crystal & space group & case & method & remark & result \\
\hline
monoclinic Sc$_2$Hf$_3$Pt$_3$Cu$_2$Sn$_5$ & C2 & (42-3) surface & r2SCAN & may be polar & surface energy 1.79 J/m2 \\
triclinic KNaSb(AsF$_6$)F$_4$ & P1 & - & derived from HSE06, and from the study of self-trapping (r²SCAN+rVV10, with the carrier's self-interaction removed), with any spin-orbit correction & - & calculated band gap, with any spin-orbit shift, less the depth of the self-trapped hole's level 1.46 eV \\
monoclinic CaLaInSnO$_6$ & Pc & - & r2SCAN & - & net moment 0.00 μB/atom \\
SrBi7V8O32 & P1 & - & r2SCAN & - & density 6.39 g/cm³; energy above competing phases 28 meV/atom; cohesive energy 5.21 eV/atom \\
YMg4Te6 & P-3m1 & (0001) surface & r2SCAN & - & surface energy 0.19 J/m2 \\
Zn4As2Se & I-42d & - & r²SCAN+rVV10 & - & density 4.71 g/cm³; energy above competing phases 120 meV/atom; cohesive energy 2.47 eV/atom \\
Ge3F8 & P21/c & - & HSE06 & - & calculated least direct gap 5.87 eV; calculated band gap with spin-orbit coupling 5.84 eV; density 3.74 g/cm³; energy above competing phases -7 meV/atom \\
orthorhombic Hf$_3$Ni$_4$Si$_4$ & Immm & - & r2SCAN & - & root-mean-square Fermi velocity 3.00 10⁵ m/s; plasma frequency along a 1.17 eV; plasma frequency along b 1.96 eV; plasma frequency along c 2.42 eV \\
Ba2Ta4Nb3O8S2 & I4/mmm & - & r2SCAN & - & shear modulus 84 GPa; Young's modulus 209 GPa \\
tetragonal RhNbO$_4$ & P-42$_1$m & - & r2SCAN & - & net moment 0.00 μB/atom \\
orthorhombic BaLa$_2$NiO$_5$ & Immm & - & r²SCAN+U & - & net moment 0.00 μB/atom \\
NaCuSnTe2 & Pnma & (101) surface & r2SCAN & - & ionization energy 3.72 eV \\